According to r2SCAN, an In atom (bonded to 5 O; to 6 O without the defect; 2.29 Å from the defect) at an O vacancy (charge 0; the missing O was bonded to 3 In and 1 Zn; nearest metals Zn at 1.6 Å, In at 1.6 Å, In at 2.3 Å, In at 2.5 Å and Ga at 3.6 Å) in amorphous InGaZnO4 (remark: such values missed their lab check, which had only other elements; a learned potential made the glass) has a quadrupole coupling C_Q of ¹¹⁵In of 208 MHz and a field-gradient asymmetry η of 0.19.